Computed values

r2SCAN predicts that Sn2CGe [P3m1] has a wavenumber of the lowest-lying optical phonon at the Brillouin zone centre (negative if imaginary) of 51.84 cm^-1.